DFT results

clean (0001) surface of cobalt, reaction Ru(tmm)(CO)3 → C7H5O3Ru* + H* (by C-H scission; Ru(tmm)(CO)3 = tricarbonyl(trimethylenemethane)ruthenium) at a full inhibitor layer of ethanol (bound by EtOH → C2H5O* + ½ H2; 5.4 per nm²), less one molecule per cell,, 1.47 nm² cell / optB88-vdW//r2SCAN+rVV10 (remark: not checked against measurements; the inhibitors move aside, over an unknown barrier; the reference layer relaxed to a lower form; the top may be a constrained point on the way into the layer) / energy of the transition state with respect to the separated reactants: 0.42 eV / ΔE‡ shift of the TS level by the inhibitor (inhibited − uninhibited, best site on each): 2.39 eV
fragmentation of adsorbed CH₂C(C)C(CH₂)CH₂ into CH₂CCH₂ and CH₂CC adspecies on Al-terminated RuAl(100) / harmonic transition-state theory on r2SCAN+rVV10//rev-vdW-DF2 (remark: the same calculation in rev-vdW-DF2 missed its lab check on barriers) / log10(kf/s⁻¹) at 200 °C: -2.6 / log10(kf/s⁻¹) at 300 °C: 0.3 / log10(kf/s⁻¹) at 400 °C: 2.3 / log10 of the reverse rate coefficient in s⁻¹ per surface site at 300 °C, for unit coverages of the reacting species: 5.9
Ag [Fm3̄m, No. 225], isolated 0.73 nm thick (110) slab, 5 atomic layers, 300 K, current along [1-10] / PBEsol + non-self-consistent spin-orbit coupling on rescaled r2SCAN geometries (remark: not checked against measurements) / ballistic-limit G/W: 9.07 G₀/nm / area-specific ballistic conductance G_bal/A: 0.981 ×10¹⁵ S/m² / specific ballistic conductance (G/A) divided by its bulk value: 1.06 / conductivity relative to bulk at the same constant relaxation time: 1.03
Ti/1H-WS₂ monolayer with one upper-face S monovacancy (one Ti atom, no substrate), where it lands from below / r2SCAN+rVV10 (remark: this method missed its lab check) / signed height from the midplane of the layer, positive above: -3.03 angstrom